Calculated properties

When gaseous Mn(CH3)Cp is calculated with ωB97M-V//ωB97X-D3(BJ), the spin multiplicity M of the ground electronic state is 6. We ran ωB97M-V//ωB97X-D3(BJ) on gaseous Cr(CO)4(NMe3)⁻ (anion of: tetracarbonyl(trimethylamine)chromium) and found that its spin multiplicity of the lowest electronic state is 2.